Computed values

| Crystal | Space group | Method | Remark | Formation energy referenced to the Cmmm phases of Fe$_{5}$CoAl$_{6}$ and Ru$_{5}$CoAl$_{6}$ [meV per atom] |
|---|---|---|---|---|
| Fe$_{2}$Ru$_{3}$CoAl$_{6}$ | Amm2 | MS-PBEl | doubtful: it includes the strain energy of another functional's geometry | -22.92 |